Calculated properties

We ran r2SCAN on chalcopyrite zinc silicon arsenide and found that its orientation-averaged linear expansion coefficient α(300 K) is 6.5 ×10⁻⁶ K⁻¹, its mean CLTE, 300 K to 1000 K is 7.3 ×10⁻⁶ K⁻¹, its mean linear CTE at 300 K (full QHA) is 6.7 ×10⁻⁶ K⁻¹, its mean Gruneisen coefficient γ(300 K) is 0.86, its thermal pressure coefficient γV at 300 K is 1.5 MPa/K and its volumetric expansion from zero-point vibrations relative to the static lattice is 0.44 % of volume.

We ran r²SCAN+rVV10 on Zn2HgMgSe4 in I-42m and found that its orientation-averaged linear expansion coefficient α(300 K) is 5.7 ×10⁻⁶ K⁻¹, its mean CLTE, 300 K to 1000 K is 6.2 ×10⁻⁶ K⁻¹, its mean linear CTE at 300 K (full QHA) is 5.9 ×10⁻⁶ K⁻¹, its mean Gruneisen coefficient γ(300 K) is 0.63, its thermal pressure coefficient γV at 300 K is 0.99 MPa/K and its volumetric expansion from zero-point vibrations relative to the static lattice is 0.39 % of volume.

In experiments on AlN (P63mc), the linear thermal expansion coefficient is 4 10⁻⁶/K (hexagonal, single crystal, whisker). We ran r2SCAN on 2H-aluminum nitride and found that its orientation-averaged linear expansion coefficient α(300 K) is 3.1 ×10⁻⁶ K⁻¹, its mean CLTE, 300 K to 1000 K is 5.0 ×10⁻⁶ K⁻¹, its mean linear CTE at 300 K (full QHA) is 3.1 ×10⁻⁶ K⁻¹, its mean Gruneisen coefficient γ(300 K) is 0.80, its thermal pressure coefficient γV at 300 K is 1.9 MPa/K and its volumetric expansion from zero-point vibrations relative to the static lattice is 0.81 % of volume.

We ran r2SCAN on Ca3Al3SbSi2O14 in P321 and found that its orientation-averaged linear expansion coefficient α(300 K) is 7.4 ×10⁻⁶ K⁻¹, its mean CLTE, 300 K to 1000 K is 8.9 ×10⁻⁶ K⁻¹, its mean linear CTE at 300 K (full QHA) is 7.7 ×10⁻⁶ K⁻¹, its mean Gruneisen coefficient γ(300 K) is 1.07, its thermal pressure coefficient γV at 300 K is 2.5 MPa/K and its volumetric expansion from zero-point vibrations relative to the static lattice is 0.75 % of volume.